{"compound": "copper", "space_group": "Fm-3m", "system": "pair of Ti atoms, each substituting for Cu,, 108-site supercell, 2.71 Å apart, on lattice sites 2.53 Å apart, sharing 4 host neighbours, parallel moments", "method": "DFT-r2SCAN", "relaxation volume difference ΔΩ_rel (pair minus sum of isolated defects) [Å³]": 0.9, "maximum displacement d_max of the host atoms [angstrom]": 0.08, "QTAIM atomic charge q(Ti) [e]": 1.29, "shortest titanium-copper distance [angstrom]": 2.52, "off-center displacement of Ti [angstrom]": 0.09}
{"compound": "iridium", "space_group": "Fm-3m", "system": "interstitial carbon paired with off-centre substitutional oxygen on the iridium site, 108-site supercell, 4.39 Å apart, sharing no host neighbours, C beside 6 Ir, O beside 3 Ir", "method": "DFT-r2SCAN", "relaxation volume difference ΔΩ_rel (pair minus sum of isolated defects) [Å³]": 0.1, "maximum displacement d_max of the host atoms [angstrom]": 0.13, "QTAIM atomic charge q(C) [e]": -0.62, "shortest carbon-iridium distance [angstrom]": 2.01, "QTAIM atomic charge q(O) [e]": -0.79, "shortest oxygen-iridium distance [angstrom]": 2.00}
{"compound": "aluminium", "space_group": "Fm-3m", "system": "interstitial hydrogen paired with off-centre substitutional sulfur on the aluminum site, 108-site supercell, 4.40 Å apart, sharing 1 host neighbour, H beside 4 Al, S beside 4 Al", "method": "DFT-r2SCAN", "relaxation volume difference ΔΩ_rel (pair minus sum of isolated defects) [Å³]": -0.5, "maximum displacement d_max of the host atoms [angstrom]": 0.14, "QTAIM atomic charge q(H) [e]": -1.16, "shortest hydrogen-aluminum distance [angstrom]": 1.84, "QTAIM atomic charge q(S) [e]": -1.80, "shortest sulfur-aluminum distance [angstrom]": 2.38}